| crystal | space group | system | theory | remark | defect formation energy at mid-gap [eV] | energetically most favorable charge state, Fermi level halfway between VBM and CBM [e] | energy of formation for net charge +1 with the electron chemical potential at the VBM [eV] |
|---|---|---|---|---|---|---|---|
| tetragonal MgSe<sub>2</sub>Zn | P-4m2 | copper in an interstitial position (Cu<sub>i</sub>), chemically ordered alloy, elemental reservoirs (Δμ<sub>i</sub> = 0 for all species) | HSE | a lower state may be missing; not checked against measurements | 0.71 | 1 | -0.76 |